Simulation summary

When the recoil ejection of HCl from the surface of OH-terminated a-SiO<sub>2</sub>, reconstructed, then dosed with HCl at 0.7 nm⁻² (1.45 nm² cell at 0 K, HCl (no covalent bonds to the surface, Cl 0.22 Å under the highest atom) kicked as a whole along the outward normal) is calculated with RPBE on r2SCAN geometries (remark: not checked against measurements; a learned potential made the glass), the rigid separation energy of neutral HCl from the surface (no atoms relaxed) is 0.29 eV.
We ran rev-vdW-DF2 on CHC(O)CHCO(ads) → CC(O)CHCO(ads) + H(ads) on the Rh(100) surface (remark: this method missed its lab check) and found that its intrinsic activation energy of the surface step, from the adsorbed reactant is 0.68 eV.
When Ti on B's site in BN [F-43m] (charge -1, spin 1, about Td symmetry, nucleus: N with 3 B at 1.49 Å and 1 Ti at 1.89 Å, 1.89 Å from the atom with the most spin, mean of 4 alike) is calculated with DFT-HSE06, the ¹⁴N HFC principal value A<sub>ii</sub> (lowest in magnitude) is -3.02 MHz, the ¹⁴N principal hyperfine coupling constant (middle by magnitude) is -3.02 MHz, the largest-magnitude principal value of the ¹⁴N hyperfine tensor is -3.15 MHz and the core-polarization correction to the ¹⁴N Fermi-contact hyperfine coupling is 0.28 MHz.
When HF-induced Ge-Ge bond breaking in Ge(GeH<sub>3</sub>)(OH)<sub>2</sub>-GeH<sub>3</sub> (a germanium cluster model) in water (direct mechanism with no adduct intermediate, 2 additional explicit waters, etchant concentration 1 mol/L) is calculated with PBE0-D3(BJ)/SMD//B3LYP-D4 (remark: this method missed its lab check; ωB97M-V's barriers for Ge and SiGe are far above those from measured etch rates), the ΔG‡(25 °C, largest rise from reactants or any earlier minimum) is 139.3 kJ/mol and the log10 of the Eyring rate constant per bond (s⁻¹) at 25 °C and 1 M etchant is -11.6.
When the complex formed by interstitial N and N incorporated on the C sublattice in 4H-SiC (most stable geometry for each charge state) is calculated with DD-r2SCAN (remark: its two charges lie on unlike sites or axes; not checked against measurements), the trap level E<sub>t</sub> − E<sub>v</sub> (+1/0) is 0.96 eV, the pressure coefficient of ε(+1/0) − E<sub>V</sub> is 6 meV/GPa and the linear pressure coefficient of E<sub>CBM</sub> − ε(+1/0) is -3 meV/GPa.
When the reaction Mo((CH3)3CN)2(N(CH3)2)2* → Mo((CH3)3CN)2(N(CH3)2)* + N(CH3)2* on Si-terminated tetragonal MoSi2(112) precovered with 3.6 I per nm² (periodic surface cell of 1.65 square nanometres) is calculated with RPBE//rev-vdW-DF2 (remark: no saddle was found on the path; the reactant is unbound in this method, so this means little), the forward barrier on the proposed reaction coordinate, measured from the adsorbed reactant is 1.11 eV.
We ran DFT-PBEsol on diffusion of the pair of substitutional Cl and a vacancy on Si sites along the Σ11 (113)[1-10] symmetric tilt grain boundary in fluorite NiSi2 (remark: not checked against measurements) and found that its barrier height for diffusive migration along [1-10] is 1.65 eV, its barrier height for diffusive migration along [33-2] is 2.26 eV, its minimum migration barrier over directions, relative to the bulk value is 0.05 eV and its migration barrier in the easiest direction minus the bulk's, plus the segregation energy is -1.03 eV.
We ran r2SCAN on HSE06 geometries on Ca on Ga's site next to Li on Ga's site in wurtzite GaN [P63mc] (charge -2, spin 1/2, about Cs symmetry, nucleus: Ga with 4 N at 1.92 to 1.96 Å, 4.65 Å from the atom with the most spin, mean of 2 alike) (remark: the isotropic part lacks core polarization; in a test radical the isotropic part was over 25% off the all-electron value) and found that its A<sub>iso</sub>(⁶⁹Ga) is 1.66 MHz and its b(⁶⁹Ga) (axial hf term, A∥ = a + 2b) is 1.91 MHz.
When the gas-phase ligand exchange Nb((CH3)3CN)(N(CH3)2)3 + Zn(C2H5)2 → Nb((CH3)3CN)(N(CH3)2)2(C2H5) + Zn(N(CH3)2)(C2H5) is calculated with ωB97X-D3(BJ), the d(Nb–C) of the new bond in the first product is 2.18 angstrom, the Mayer's bond order for the new niobium-carbon bond in the first-listed product is 0.98, the Hirshfeld charge of Nb in the first product is 0.76 e, the Zn-N bond length in the second product (bond formed by the reaction) is 1.82 angstrom, the second-product Mayer bond order for the newly created Zn–N bond is 0.98 and the Hirshfeld charge of the zinc atom in the second product is 0.50 e.
When a Ga vacancy (charge 0; spin moment 3 μB; 6.1 Å into the GaN from the interface at the Ga face (0001) of GaN; nearest its centre are N at 2.0 Å, N at 2.2 Å and N at 2.2 Å) in a stack of Al<sub>2</sub>O<sub>3</sub>/GaN(0001) is calculated with PBEsol on HSE06 geometries (remark: atoms' shifts narrowly missed their lab check; one small model of the interface; the glass has partly ordered), the N 1s ΔBE due to the defect (initial state, single atom, r = 3.2 Å from the defect centre) is 0.09 eV.
We ran transition-state theory with Eckart tunneling on r2SCAN-D4//ωB97X-D3(BJ) on the gas-phase protolysis Ga(C2H5)3 + CH3CH2OH → Ga(CH3CH2O)(C2H5)2 + C2H6 (remark: the same calculation in ωB97M-V missed its lab check on rates) and found that its log10 of the bimolecular rate constant in cm³/(molecule·s) at 100 °C (high-pressure limit) is -16.7, its log10 of the bimolecular rate constant in cm³/(molecule·s) at 200 °C (high-pressure limit) is -16.4, its log10 of the bimolecular rate constant in cm³/(molecule·s) at 300 °C (high-pressure limit) is -16.2 and its log10 of the bimolecular rate constant in cm³/(molecule·s) at 400 °C (high-pressure limit) is -16.0.
When an O atom (bonded to 3 Ga; 2.91 Å from the defect) at interstitial H (charge -1; as a hydroxyl; nearest metals Ga at 2.3 Å, Ga at 2.6 Å, In at 2.6 Å, Ga at 2.7 Å and In at 2.7 Å) in amorphous In-Ga-O with In:Ga = 1:1 is calculated with DFT-r2SCAN (remark: not checked against measurements; a learned potential made the glass; metals trap two of the electrons, and in HSE06 such forms are almost never as stable as charge +1; includes a lasting rearrangement of the glass; without the cell's charged background, about 0.2 eV higher per unit of positive charge; with the core hole its sign may differ), the O 1s binding energy shift without final-state effects, relative to the O average in the defect-free film is 0.45 eV and the defect-induced initial-state shift in the O 1s binding energy of the same atom is 0.69 eV.
When MoO<sub>2</sub>I<sub>2</sub>(ads) → MoO<sub>2</sub>I(ads) + I(ads) on the Mo(111) surface is calculated with harmonic transition-state theory on optB88-vdW//rev-vdW-DF2 (remark: the same calculation in rev-vdW-DF2 missed its lab check on barriers; a pose with a barely broken bond is lower; it probably has a faster way to split), the log10 of the backward rate constant in site⁻¹ s⁻¹ at 300 °C and unit coverages is 6.1.
When the complex formed by an As-site vacancy and Zn incorporated on the Ga sublattice in zinc-blende GaAs [No. 216] (q = 0) is calculated with DFT-r2SCAN (remark: the vacancy's electrons may be shared out unevenly), the avg. Bader charge (3 Ga sites, 4.9 Å from defect center) is 0.66 e and the avg. Bader charge (2 As sites, 5.2 Å from defect center) is -0.67 e.
When Sn on Hf's site next to Ta on Hf's site in monoclinic HfO2 [P21/c] (net spin 0 μB at charge +1 and 1 μB at charge 0, in a metastable form at charge 0) is calculated with DD-r2SCAN (remark: one charge is never the lowest (negative U); such values missed their lab check), the reorganisation energy λ for q = +1, starting at the q = 0 equilibrium geometry is 0.95 eV, the S<sub>HR</sub> in charge state +1, from the geometry of charge state 0 is 19, the effective phonon energy at charge +1, +1/0 configuration coordinate is 43 meV, the reorganisation energy λ for q = 0, starting at the q = +1 equilibrium geometry is 0.91 eV, the S<sub>HR</sub> in charge state 0, from the geometry of charge state +1 is 18 and the effective phonon energy at charge 0, +1/0 configuration coordinate is 42 meV.
When the gas-phase ligand exchange Ru(acac)2(CO)2 + Al(CH3)2Cl → Ru(acac)Cl(CO)2 + Al(acac)(CH3)2 (acac: acetylacetonate) is calculated with ωB97M-V//ωB97X-D3(BJ) (ωB97X-V for some structures), the transmission coefficient κ (Eckart tunneling, highest TS, 100 °C) is 1, the transmission coefficient κ (Eckart tunneling, highest TS, 200 °C) is 1, the transmission coefficient κ (Eckart tunneling, highest TS, 300 °C) is 1 and the transmission coefficient κ (Eckart tunneling, highest TS, 400 °C) is 1.